Computed values

Formula  Space group  Case  Method  Net magnetic moment [μB/atom]
Fe1 Ir2 Zn1  R$\bar{3}$m  parallel spin configuration  HSE12s  1.04
Co3 Fe3 Pd2  P4mm  at p = 12 GPa  PBEsol  1.72
Ba2 Mn1 O6 Pb1  P$\bar{3}$m1  two-up, one-down spin sequence  PBEsol  0.10
Cu6 Mn1 Rh2  C2/m  -  r²SCAN  0.48
Cr1 Ir9 V2  P4/mmm  -  LDA  0.12
Re1 S2 Se2 Sn1  P$\bar{3}$m1  -  LDA (VWN)  0.14
Cr1 Se4 Zn3  P$\bar{4}$3m  FM state  HSE06  0.50
Fe1 Ga1 Mn1  Pnma  -  PBEsol  1.67
Cu2 Ga1 O4 V1  P$\bar{6}$m2  -  BEEF-vdW  0.25
Bi2 Mn6 Ni1  P$\bar{6}$2m  (10$\bar{1}$0)-plane biaxial strain: -3%, cell clamped out of plane  optB88-vdW  0.03
Au3Ni5  I-4m2  -  PBEsol  0.29
Ca1 F12 Ni4 Sr1  C2/m  +1% equibiaxial strain in (001)  r²SCAN  0.44